The etch step (*Si)2(*SiBr)SiBr + H2O(g) → (*Si)2(*SiBr)Si(OH) + HBr(g) (H2O replacing Br) on Si(100)-(2×1), with one Br on each dimer atom (1.18 nm² cell) was studied in r2SCAN+rVV10, where its outward surface dipole change per cell from before to after the step, with any gas-phase product removed equals 0.04 e Å.